| Crystal | Space group | Theory | Remark | Result |
|---|---|---|---|---|
| In<sub>8</sub>P<sub>5</sub>Sb<sub>3</sub> | Pm, monoclinic | PET-OMAD-S (machine-learned potential) | - | θ<sub>D</sub>^el 228.1 K |
| B<sub>4</sub>Pd<sub>7</sub>Pt | Cm, monoclinic | MACE-MPA-0 (machine-learned potential) | - | Hill shear modulus 49.23 GPa; E<sub>VRH</sub> 135.9 GPa; highest zone-center phonon frequency of the computed cell 612.1 1/cm; energy of mixing ΔE<sub>mix</sub> (reference states: Pd<sub>2</sub>B and Pt<sub>2</sub>B, both in space group Pnnm) -12.99 meV atom⁻¹; ν (Hill average) 0.380; polycrystalline longitudinal sound velocity 4.962 km/s |
| Cs<sub>2</sub>K<sub>2</sub>Sb<sub>2</sub>Zn | R-3m, rhombohedral | GGA-PBEsol | - | conduction-band effective mass 0.25 m₀ |
| Ag<sub>2</sub>NiSnTe<sub>4</sub> | I-42m, tetragonal | SevenNet-l3i5 (machine-learned potential) | - | stiffness matrix element C44 12.83 GPa; ν (Hill average) 0.419; polycrystalline longitudinal sound velocity 3.067 km/s; S-wave velocity of the polycrystalline material 1.145 km/s; θ<sub>D</sub>^el 123.6 K |
| Cs<sub>2</sub>Li<sub>2</sub>SeTe | P4mm, tetragonal | GGA-PBEsol | - | static k value 9.3 |
| AlO<sub>3</sub>Sb | R3m, rhombohedral | HSE06 hybrid DFT | - | calculated band gap 4.29 eV |
| F<sub>4</sub>GaTl | P4/mmm, tetragonal | r2SCAN meta-GGA | doubtful: two programs disagree under PBEsol | calculated E<sub>g</sub>^dir 4.951 eV |
| Ti2Mo2N3 | I4/mmm | vdW-DF-cx | doubtful: it includes the strain energy of another functional's geometry | E<sub>f</sub> -1.45 eV atom⁻¹ |